compound, symmetry, system, functional, remark, result
TiIr2Cu, I4/mmm, -, PBEsol+DMFT, -, largest lasting magnetic moment of any d shell in the paramagnetic regime 0.065 Bohr magnetons; instantaneous d-shell moment (maximum over sites) 1.549 Bohr magnetons; m*/m_band 1.027
HfTiAsP, P-6m2, -, PBEsol+DMFT, -, largest lasting magnetic moment of any d shell in the paramagnetic regime 0.086 Bohr magnetons; instantaneous d-shell moment (maximum over sites) 1.611 Bohr magnetons; m*/m_band 1.111
RuCo5, P-62m, -, PBEsol+DMFT, -, largest lasting magnetic moment of any d shell in the paramagnetic regime 0.526 Bohr magnetons; instantaneous d-shell moment (maximum over sites) 1.565 Bohr magnetons; m*/m_band 1.797
NiCu2Ir2, "R-3m, rhombohedral", with the lattice vectors of Ir2Cu2Pd, PBEsol+DMFT, -, largest lasting magnetic moment of any d shell in the paramagnetic regime 0.362 Bohr magnetons; instantaneous d-shell moment (maximum over sites) 1.028 Bohr magnetons; m*/m_band 1.541
Mn2LaO6, "P-31m, trigonal", -, PBEsol+DMFT, -, largest lasting magnetic moment of any d shell in the paramagnetic regime 2.451 Bohr magnetons; instantaneous d-shell moment (maximum over sites) 2.802 Bohr magnetons
cobalt distannide, "I4/mcm, tetragonal", -, PBEsol+DMFT, -, largest lasting magnetic moment of any d shell in the paramagnetic regime 0.183 Bohr magnetons; instantaneous d-shell moment (maximum over sites) 1.392 Bohr magnetons; m*/m_band 1.359
IrRuLaB2, "I-4m2, tetragonal", -, PBEsol+DMFT, -, largest lasting magnetic moment of any d shell in the paramagnetic regime 0.000 Bohr magnetons; instantaneous d-shell moment (maximum over sites) 1.480 Bohr magnetons; m*/m_band 1.032
B11 AuTi, "P4/nmm, tetragonal", -, PBEsol+DMFT, -, largest lasting magnetic moment of any d shell in the paramagnetic regime 0.088 Bohr magnetons; instantaneous d-shell moment (maximum over sites) 1.658 Bohr magnetons; m*/m_band 1.153
Ga2OsTi, "F-43m, cubic", -, PBEsol+DMFT, -, largest lasting magnetic moment of any d shell in the paramagnetic regime 0.065 Bohr magnetons; instantaneous d-shell moment (maximum over sites) 1.582 Bohr magnetons; m*/m_band 1.055
PtCoSi, "F-43m, cubic", -, PBEsol+DMFT, -, largest lasting magnetic moment of any d shell in the paramagnetic regime 0.166 Bohr magnetons; instantaneous d-shell moment (maximum over sites) 1.380 Bohr magnetons; m*/m_band 1.364
PdSe2, Pa-3, at 8 GPa, PBEsol+DMFT, -, largest lasting magnetic moment of any d shell in the paramagnetic regime 0.057 Bohr magnetons; instantaneous d-shell moment (maximum over sites) 0.892 Bohr magnetons; m*/m_band 1.061
manganese aluminum, "Pm-3m, cubic", +2% biaxial (111) strain at constant perpendicular cell length, PBEsol+DMFT, -, largest lasting magnetic moment of any d shell in the paramagnetic regime 2.716 Bohr magnetons; instantaneous d-shell moment (maximum over sites) 3.067 Bohr magnetons
MoHfZr, "I4mm, tetragonal", -, PBEsol+DMFT, -, largest lasting magnetic moment of any d shell in the paramagnetic regime 0.183 Bohr magnetons; instantaneous d-shell moment (maximum over sites) 1.736 Bohr magnetons; m*/m_band 1.050
SnIrMn2, "F-43m, cubic", -, PBEsol+DMFT, not the ground state, largest lasting magnetic moment of any d shell in the paramagnetic regime 3.736 Bohr magnetons; instantaneous d-shell moment (maximum over sites) 3.863 Bohr magnetons
Co2VTiSb2, "P-4m2, tetragonal", -, PBEsol+DMFT, -, largest lasting magnetic moment of any d shell in the paramagnetic regime 1.135 Bohr magnetons; instantaneous d-shell moment (maximum over sites) 2.176 Bohr magnetons; m*/m_band 1.797
Hf2NbC3, P-3m1, -0.8% uniaxial strain along [0001], PBEsol+DMFT, -, largest lasting magnetic moment of any d shell in the paramagnetic regime 0.073 Bohr magnetons; instantaneous d-shell moment (maximum over sites) 1.646 Bohr magnetons; m*/m_band 1.032
GaPdLaCa, "F-43m, cubic", -, PBEsol+DMFT, -, largest lasting magnetic moment of any d shell in the paramagnetic regime 0.018 Bohr magnetons; instantaneous d-shell moment (maximum over sites) 0.649 Bohr magnetons; m*/m_band 1.005
La4Pd3O8, I4/mmm, -, PBEsol+DMFT, -, largest lasting magnetic moment of any d shell in the paramagnetic regime 0.229 Bohr magnetons; instantaneous d-shell moment (maximum over sites) 0.947 Bohr magnetons; m*/m_band 1.817
Sn2ZrTiP2, "P4mm, tetragonal", -, PBEsol+DMFT, -, largest lasting magnetic moment of any d shell in the paramagnetic regime 0.104 Bohr magnetons; instantaneous d-shell moment (maximum over sites) 1.600 Bohr magnetons; m*/m_band 1.059
ZnNi2La2, "Immm, orthorhombic", -, PBEsol+DMFT, -, largest lasting magnetic moment of any d shell in the paramagnetic regime 0.053 Bohr magnetons; instantaneous d-shell moment (maximum over sites) 1.003 Bohr magnetons; m*/m_band 1.150
RhHfAs, "F-43m, cubic", with the lattice vectors of TiRhAs, PBEsol+DMFT, -, largest lasting magnetic moment of any d shell in the paramagnetic regime 0.000 Bohr magnetons; instantaneous d-shell moment (maximum over sites) 1.182 Bohr magnetons
ZnAuNb, "Cmcm, orthorhombic", -, PBEsol+DMFT, -, largest lasting magnetic moment of any d shell in the paramagnetic regime 0.287 Bohr magnetons; instantaneous d-shell moment (maximum over sites) 1.840 Bohr magnetons; m*/m_band 1.199
NbTiCN, "P4/mmm, tetragonal", -, PBEsol+DMFT, -, largest lasting magnetic moment of any d shell in the paramagnetic regime 0.096 Bohr magnetons; instantaneous d-shell moment (maximum over sites) 1.627 Bohr magnetons; m*/m_band 1.129
B20 CoGe, P213, -, PBEsol+DMFT, -, largest lasting magnetic moment of any d shell in the paramagnetic regime 0.114 Bohr magnetons; instantaneous d-shell moment (maximum over sites) 1.360 Bohr magnetons; m*/m_band 1.371